Computed values

Formula & Space group & Theory & Computed Eg [eV] \\
\hline
Zr3TaV4Ge4 & I4mm, #107 & HISS & 0.00 \\